[MACE-MPA-0 (machine-learned potential)] Ti2CN (P4/mmm), W substituting for Ti (next to 4 C and 2 N), 1 in 16: substitution energy = 1.78 eV
[SevenNet-l3i5 (machine-learned potential)] MgZnSn2O6 (R3), Bi_{Zn} defect, 1 in 4: substitution energy = 1.96 eV